First-principles data

compound, space group, system, theory, remark, result
hexagonal YZn5, P6/mmm, r2SCAN structure, r²SCAN + spin-orbit coupling, -, average Fermi velocity 8.22 ×10⁵ m/s
cubic Ag, Fm-3m, "(111) cleavage through a layer of substitutional Ge on Ag sites, 3.42 Ge per nm² or 1 per 4 primitive cells of the plane, neutral cell, cut between atomic planes 2.37 Å apart", RPBE on rescaled r²SCAN geometries, not checked against measurements, energy per unit cross-sectional area to cleave into two relaxed surfaces 1.036 J/m²
zb-AlN:Ge with Ge on 18.8% of cation sites and compensating cation vacancies on 6.25%, -, "stress-free, one quasi-random Al36Ge9N48 cell", HSE06 on r²SCAN+rVV10 geometries, this method missed its lab check, calculated band gap E_g (counting any defect levels) 2.92 eV
cubic GaP, F-43m, "glide on (111) with slip vector 1/6[11-2], in the glide set, beside an intrinsic fault, as in twinning", PBEsol on r²SCAN geometries, not checked against measurements, "unstable stacking fault energy γ_usf relative to the perfect crystal, relaxed only along the fault normal 1432 mJ/m²; generalised planar fault energy at full slip, measured from the fault-free crystal, with relaxation restricted to the normal direction 32.5 mJ/m²"
"Si-doped t-ZrO2 (P42/nmc) with 6.25% cation substitution and 3.12% of O sites vacant, the vacancies left uncompensated", -, "stress-free, one quasi-random Zr30Si2O62 cell", LDA, the same calculation in r2SCAN+rVV10 missed its lab check, total energy difference with respect to the polar Pca2_1 polymorph -34.0 meV per formula unit
hydrogen interstitial (H_i) in amorphous In-Sn oxide with In:Sn = 9:1, -, "charge -1, as a hydroxyl whose O is bonded to In at 2.15 Å, Sn at 2.34 Å, with the next O 1.91 Å from H", r²SCAN, a learned potential made the glass; this method's wavenumbers just missed their lab check, harmonic ν(O-H) 3533 cm⁻¹; r(O–H) 0.974 Å; Q_B(H) 0.57 e
coherent epitaxial V film on Ir(100), -, -, RPBE, the same calculation in r2SCAN+rVV10 missed its lab check on wetting, "film growth energy per atom for ML 1 with unstrained bulk metal as the reference (negative sign = wetting) -0.39 eV; areal energy cost of depositing the first monolayer from the bulk metal (negative if favorable) -0.82 J/m²; cohesive energy per atom of the first monolayer on the substrate, including film–substrate bonding, vs. free atoms (positive = bound) 5.22 eV; subsurface burial energy of the first monolayer, per atom (negative if burial is favored) -1.06 eV"
CrSi2-type NbGe2, -, r2SCAN structure, r²SCAN, -, "ρλ along the a axis at constant λ 17.5 ×10⁻¹⁶ Ω m²; product of bulk resistivity and electron mean free path for current along c, with constant mean free path 18.4 ×10⁻¹⁶ Ω m²; product of bulk resistivity and electron mean free path ρ_0λ (constant λ, conductivity averaged over directions) 17.8 ×10⁻¹⁶ Ω m²"
gaseous Ir(OMe)3⁺, -, "doublet, cation of: trimethoxoiridium", ωB97X-D3(BJ), -, "Hirshfeld charge of the iridium atom 0.69 e; min. Hirshfeld charge, single OCH3 ligand 0.09 e; max q_Hirshfeld(OMe ligand) 0.12 e; Hirshfeld spin on Ir 0.78; min. Hirshfeld spin population of one OCH3 group 0.04; highest single-ligand methoxide spin population (Hirshfeld analysis) 0.13"
α-Al2O3, R-3c, "point defect N_O, charge 0, spin 1/2, about C2 symmetry, nucleus: O with 4 Al at 1.86 to 2.02 Å, 2.69 Å from the atom with the most spin, mean of 2 alike", r²SCAN on HSE06 geometries, in a test radical the isotropic part was over 25% off the all-electron value, "¹⁷O isotropic hyperfine coupling constant -16.3 MHz; oxygen-17 anisotropic hyperfine constant b, defined by A∥ = a + 2b -7.40 MHz"
aqueous half-reaction [Sb(OH)4(H2O)2]⁺ + 2 H⁺ + 2 e⁻ ⇌ [Sb(OH)2(H2O)2]⁺ + 2 H2O, -, -, PBE0-D3(BJ)/SMD//B3LYP-D4 with no outer waters, the same calculation in ωB97M-V/SMD missed its lab check; the method's mean absolute error on like measurements is 0.38 V, E°_red (vs. SHE) 0.88 V
W(110) + 14.2 Cl/nm² (adsorbed on the bare surface), -, 0.85 nm² cell, r²SCAN+rVV10, "a rebuilt layer, which a real surface needn't reach", average Bader charge before modification on lifted surface W bonded to 6 added Cl -0.07 e; final mean Bader charge on lifted surface W with 6 bonds to added Cl 2.20 e
2×1-reconstructed Si(001) with all other surface sites terminated by Cl, -, "reaction CH3* + H* → CH4(g) (recombinative desorption) at the two atoms of one dimer (Si-CH3 and Si-H), 2.36 nm² cell", HSE06-D3(BJ)//r²SCAN+rVV10 with a ωB97M-V cluster correction, not checked against measurements; the reference surface relaxed to a lower form, "ΔE_rxn (to separated products) 2.22 eV; reaction energy (to the adsorbed products, before desorption) 1.98 eV; gaseous product desorption energy 0.24 eV"
non-crystalline In–Ga–Zn oxide with [In]:[Ga]:[Zn] = 5:1:6, -, "O atom (bonded to 3 In and 1 Zn at 2.01 to 2.29 Å), defect-free, quenched sample 2", r²SCAN with semicore states, such values missed their lab check; a learned potential made the glass, ¹⁷O NMR quadrupolar coupling parameter C_Q 2.13 MHz
amorphous Ga-Zn-O with Ga:Zn = 1:1, -, "O atom (bonded to 2 Ga and 1 Zn; 3.30 Å from the defect) at an O vacancy holding two H (charge 0; as two H on metals; the missing O was bonded to 2 Ga and 1 Zn; nearest metals Ga at 1.8 Å, Zn at 1.9 Å, Ga at 2.2 Å, Zn at 3.2 Å and Ga at 3.2 Å)", LAK on r²SCAN geometries, such values missed their lab check; a learned potential made the glass, ¹⁷O NMR quadrupolar coupling parameter C_Q 4.91 MHz
clean molybdenum (110) surface, -, "ordered monolayer of the thiol C11H24S (R-SH → RS* + ½ H2, R = undecyl), 4.77 molecules per nm², 1 per cell", BEEF-vdW on rev-vdW-DF2 geometries, not checked against measurements, grafting energy per molecule from the vapour onto the ungrafted surface (favourable when negative) -2.82 eV; work function of the bare surface 4.79 eV
gas-phase dissociative electron attachment e⁻ + InCl3(OMe2) → InCl2(OMe2)⁻ + Cl, -, -, PBE0-D3(BJ)//ωB97X-D3(BJ), not checked against measurements, thermochemical reaction threshold ΔE(0 K) 1.11 eV
hydrogenated amorphous silicon carbonitride (SiCN:H) with 21% H (modelled as Si46N32C26H28), -, "one H2 molecule, at one cell's lowest site, centred 2.6 Å from the nearest atom of the undisturbed glass, closest contact H to H 2.51 Å", rev-vdW-DF2 on r²SCAN+rVV10 geometries, "not checked against measurements; the glass is a bond-switching model; for the intact gas, which may also react with the glass", energy of solution from the gas phase (negative if energetically favourable) -0.17 eV
transition state in the aqueous cleavage of the Ti-N bond of Ti(OH)3-NHTi(OH)3 (a cluster model of the oxidised surface of a nitride of Ti) by water, -, "3 further explicit waters, in pure water, hydrolysis; at this point: Ti-N breaks", B3LYP-D4/C-PCM, -, Ti(central)–N(leaving) bond length 3.000 Å; magnitude of the imaginary vibrational frequency 100 cm⁻¹
pristine Ru(0001), -, "reaction HfCp(NMe2)3 → C11H22HfN3* + H* (by C-H scission; HfCp(NMe2)3 = (cyclopentadienyl)tris(dimethylamido)hafnium) at a full inhibitor layer of butanal (bound by butanal → C4H7O* + ½ H2; 3.8 per nm²), less one molecule per cell,, 1.57 nm² cell", r²SCAN+rVV10, -, transition-state C–H distance (reacting atoms) 1.60 Å; transition-state H–Ru distance (reacting atoms) 1.70 Å; transition-state C–Ru distance (reacting atoms) 2.35 Å
wurtzite Al0.67Sc0.33N with Be on 6.25% of the cation sites and compensating vacancies on 2.08% of the N sites, -, "stress-free, one quasi-random Al29Sc16Be3N47 cell, uniform polarization reversal through the layered hexagonal structure", HSE06 on r²SCAN+rVV10 geometries, not checked against measurements, energy barrier for polarization reversal 101.4 meV per formula unit
reaction TeOF2(g) + e⁻ → TeF2(g) + O⁻(g), -, -, B2GP-PLYP-D3(BJ)//ωB97X-D3(BJ), not checked against measurements, thermochemical reaction threshold ΔE(0 K) 2.97 eV
"clean (010)-oriented NiSi surface (Pnma convention, b shorter than a and c)", -, "surface Ni atom (bonded to H and 4 Si, and to Si of the adsorbate; 0.2 Å above the adsorbate-free surface's top heavy atom) beside intact adsorbed SiH3(NiPr2), coverage 0.89 per nm²", r²SCAN+rVV10, "the thin slab distorts; the surface is metastable, as it has a lower form", interatomic distance between bonded Ni and H atoms 1.57 Å; shortest Ni-Si bond distance 2.24 Å; d_max(Ni–Si) 2.39 Å; d(Ni–Si_ads) 2.19 Å
reaction TiBr4* + AlI2* → AlBrI2* + TiBr3* on the Al-terminated Al3Ti(110) surface, -, -, RPBE//rev-vdW-DF2, the program warned about an electronic state; further bonds break past the saddle, barrier height from the separately adsorbed reactants 0.42 eV
"one Al atom on free-standing monolayer 1H-MoS2 with one S vacancy in the upper face, at 4% biaxial tension", -, at the transition state for passing through, r²SCAN+rVV10, -, "z − z_mid, with z_mid the mid-plane of the sheet -0.84 Å; net atomic charge of Al from Bader analysis 2.27 e; Hirshfeld moment on Al 0.04 μB; spin moment of the whole cell (N↑ − N↓) 1 μB; closest Al–S distance 2.12 Å; closest Al–Mo distance 2.51 Å"
amorphous In-Ga-Zn oxide (In:Ga:Zn = 2:3:1), -, "O atom (bonded to 3 Ga and 1 Zn; 3.82 Å from the defect) at interstitial H (charge +1; as a hydroxyl; nearest metals Ga at 2.4 Å, Zn at 2.8 Å, In at 2.8 Å, In at 3.4 Å and In at 3.5 Å)", HSE06 on r²SCAN geometries, such values missed their lab check; a learned potential made the glass, ¹⁷O NMR quadrupolar coupling parameter C_Q -2.21 MHz
electron attachment to an isolated NbO(NH2)2 molecule with dissociation into neutral NbO(NH2) and the NH2⁻ anion, -, -, PBE0-D3(BJ)//ωB97X-D3(BJ), not checked against measurements, thermochemical reaction threshold ΔE(0 K) 3.88 eV
O⁺ fragment ion production via e⁻ + VO(NH2) → V(NH2) + O⁺ + 2e⁻ in the gas phase, -, -, r²SCAN-D4//ωB97X-D3(BJ), not checked against measurements, thermochemical reaction threshold ΔE(0 K) 20.03 eV
gaseous Rh(O)H, -, name: hydridooxorhodium, binary-encounter-Bethe (BEB) theory on Hartree-Fock orbitals with an ωB97M-V threshold, not checked against measurements; Hartree-Fock's electronic state may differ from DFT's, electron collisional ionisation rate coefficient in a Maxwellian plasma with kT_e = 2 eV 2e-16 m³/s; electron collisional ionisation rate coefficient in a Maxwellian plasma with kT_e = 3 eV 1.5e-15 m³/s; electron collisional ionisation rate coefficient in a Maxwellian plasma with kT_e = 5 eV 9.4e-15 m³/s; electron collisional ionisation rate coefficient in a Maxwellian plasma with kT_e = 10 eV 4.7e-14 m³/s
cubic Al, Fm-3m, "in shear on (110) along [001], other stresses relaxed", r²SCAN, -, shear component of the Cauchy stress at an imposed shear strain of 1.4% 0.67 GPa; shear component of the Cauchy stress at an imposed shear strain of 3.5% 1.66 GPa; shear component of the Cauchy stress at an imposed shear strain of 7% 3.29 GPa; shear component of the Cauchy stress at an imposed shear strain of 10.5% 4.93 GPa; shear component of the Cauchy stress at an imposed shear strain of 14% 6.40 GPa; shear component of the Cauchy stress at an imposed shear strain of 17.5% 7.72 GPa
gaseous CF3CH2CH3, -, "name: 1,1,1-trifluoropropane", binary-encounter-Bethe (BEB) theory on Hartree-Fock orbitals with an ωB97M-V threshold, not checked against measurements, electron collisional ionisation rate coefficient in a Maxwellian plasma with kT_e = 2 eV 4.4e-17 m³/s; electron collisional ionisation rate coefficient in a Maxwellian plasma with kT_e = 3 eV 5.9e-16 m³/s; electron collisional ionisation rate coefficient in a Maxwellian plasma with kT_e = 5 eV 5.8e-15 m³/s; electron collisional ionisation rate coefficient in a Maxwellian plasma with kT_e = 10 eV 4.2e-14 m³/s
amorphous InGaZnO4, -, "Ga atom (bonded to 4 O; 2.58 Å from the defect) at an O vacancy holding two H (charge +2; as one H on metal and a hydroxyl; the missing O was bonded to 1 Ga and 3 Zn; nearest metals Zn at 1.8 Å, Zn at 1.9 Å, Zn at 2.7 Å, Ga at 3.1 Å and In at 3.4 Å)", LAK on r²SCAN geometries, such values missed their lab check; a learned potential made the glass, ⁷¹Ga quadrupole coupling constant (C_Q) 22.8 MHz